Computed values

hexagonal V4IrGaC2 (P-6m2) by r2SCAN => electrons per atom (filled shells, Ga 4p) 2.3, band centre from the Fermi level (filled shells, Ga 4p) -3.67 eV, electrons per atom (filled shells, C 2p) 3.3, band centre from the Fermi level (filled shells, C 2p) -4.76 eV
trigonal Sr2Pd4InSn (P-3m1) by r2SCAN => electrons per atom (filled shells, Sn 5s) 1.5, band centre from the Fermi level (filled shells, Sn 5s) -7.79 eV, electrons per atom (filled shells, Sn 5p) 3.1, band centre from the Fermi level (filled shells, Sn 5p) -2.79 eV
trigonal LaMgZn2Ge2 (P-3m1) by r2SCAN => electrons per atom (filled shells, La 5d) 2.4, band centre from the Fermi level (filled shells, La 5d) -2.69 eV, electrons per atom (filled shells, La 4f) 0.2, band centre from the Fermi level (filled shells, La 4f) -1.64 eV, electrons per atom (filled shells, Zn 3d) 10, band centre from the Fermi level (filled shells, Zn 3d) -8.00 eV
triclinic HoMoO4Br (P-1) by r2SCAN => electrons per atom (filled shells, Ho 5d) 1.2, band centre from the valence band top (filled shells, Ho 5d) -3.87 eV, electrons per atom (filled shells, Mo 4d) 3.4, band centre from the valence band top (filled shells, Mo 4d) -5.38 eV, electrons per atom (filled shells, O 2p) 4.7, band centre from the valence band top (filled shells, O 2p) -3.72 eV
Sc3MgIn2 (C2/m) by r2SCAN => electrons per atom (filled shells, Sc 3d) 2.0, band centre from the Fermi level (filled shells, Sc 3d) -1.38 eV, electrons per atom (filled shells, In 5s) 1.3, band centre from the Fermi level (filled shells, In 5s) -6.03 eV, electrons per atom (filled shells, In 5p) 2.8, band centre from the Fermi level (filled shells, In 5p) -2.32 eV
tetragonal Pd5ZnIn4 (P4/mmm) by r2SCAN => electrons per atom (filled shells, Pd 4d) 9.4, band centre from the Fermi level (filled shells, Pd 4d) -3.32 eV, electrons per atom (filled shells, Zn 3d) 10, band centre from the Fermi level (filled shells, Zn 3d) -7.45 eV, electrons per atom (filled shells, In 5s) 1.0, band centre from the Fermi level (filled shells, In 5s) -6.82 eV
Ba3Sr6Ag (P21/m) by r2SCAN => electrons per atom (filled shells, Ba 5p) 6.0, band centre from the Fermi level (filled shells, Ba 5p) -14.71 eV, electrons per atom (filled shells, Ag 4d) 9.9, band centre from the Fermi level (filled shells, Ag 4d) -4.88 eV
cubic Rb2KAlH6 (Fm-3m) by r2SCAN => electrons per atom (filled shells, H 1s) 1.4, band centre from the valence band top (filled shells, H 1s) -1.49 eV